- KNa2N9 in C2/m, no. 12: HSE06 hybrid DFT (remark: doubtful: it includes the strain energy of another functional's geometry) excess enthalpy over a mechanical mixture of R-3m KN3 and R-3m NaN3 5.843 meV per atom